According to DFT-r2SCAN, PrCo4B (P6/mmm) has a net moment of the non-4f electrons of 4.41 μB per formula unit, a non-4f contribution to the magnetisation of 0.66 T and a percent spin polarization at the Fermi level excluding 4f moments of -31.
According to DFT-r2SCAN, Ge3Ir6LaSi (P-6m2) has an interband ε2 averaged over 800–2500 nm of 27.
At the DFT-r2SCAN level, Ir2Sc2Zn (Immm) shows a product of resistivity and electron mean free path along the least favourable axis of 22.7 ×10⁻¹⁶ Ω m².
At the DFT-r2SCAN level, In3Ir2Ti3 (P-62m) shows a product of resistivity and electron mean free path along the least favourable axis of 55.9 ×10⁻¹⁶ Ω m².
According to r2SCAN+rVV10, CsGeI4Tl (I4mm) has an electron effective mass for density of states calculations of 0.81 m_e, an effective density of states in the conduction band at 300 K of 1.8e+19 cm^-3, an energy offset of the second conduction band from the first of 0.00 eV, a hole effective mass of 0.11 m_e, a density-of-states mass md* for holes of 0.43 m_e and an effective density of states at the valence band edge at 300 K of 7.1e+18 cm^-3.
At the DFT-r2SCAN level, LaPd2Ga5 (Immm) shows a 11 component of the elastic stiffness tensor in Voigt notation of 147 GPa, a 12 component of the elastic stiffness tensor in Voigt notation of 74.7 GPa, a 13 component of the elastic stiffness tensor in Voigt notation of 50.6 GPa, a 22 component of the elastic stiffness tensor in Voigt notation of 153 GPa, a 23 component of the elastic stiffness tensor in Voigt notation of 84.6 GPa and a 33 component of the elastic stiffness tensor in Voigt notation of 160 GPa.
According to r2SCAN+rVV10, Br2CeO (P2_1/m) has a calculated band gap of 1.28 eV.
At the DFT-HSE06 level, Cs2PaS6Sc2 (C2/m) shows a calculated band gap of 1.63 eV.